dissociation of adsorbed MoOF4 into adsorbed MoF4 and O on CH3-precovered Mo(110) (7.1 CH3 per nm²), supercell area of 1.12 nm² / optB88-vdW//rev-vdW-DF2 (remark: the same calculation in rev-vdW-DF2 missed its lab check on clean surfaces' barriers; the layer rearranges into a higher form than its reference, and a lower one may exist) / forward activation barrier from the adsorbed reactant 0.33 eV / change in transition-state energy from the clean surface, with both energies relative to the gas 2.02 eV
the reaction Ir(CH2CHCH2)3* → Ir(CH2CHCH2)2* + CH2CHCH2* on Ir(111) precovered with 1.9 CH2CHCH2 per nm², 1.61 nm² cell / rev-vdW-DF2 (remark: this method missed its lab check on clean surfaces' barriers) / forward activation barrier from the adsorbed reactant 0.60 eV